At the PET-MAD-S 1.6 (machine-learned potential) level, Na2TaNO6 in R32 shows a lowest zone-center optical phonon frequency (negative if imaginary) of -196.7 cm⁻¹. At the DFT-r2SCAN level, B12 Th1 in #225 (P = 2.5 GPa) shows a lowest zone-center optical phonon frequency (negative if imaginary) of 253.7 cm⁻¹. According to DFT-PBE, Ge2 O8 Si1 Sn1 in #47 (under biaxial strain of +0.75% in the (001) plane) has a lowest zone-center optical phonon frequency (negative if imaginary) of 118.4 cm⁻¹. According to PET-OMat-S (machine-learned potential), C2 Ta1 V1 in #166 has a lowest zone-center optical phonon frequency (negative if imaginary) of 126.1 cm⁻¹.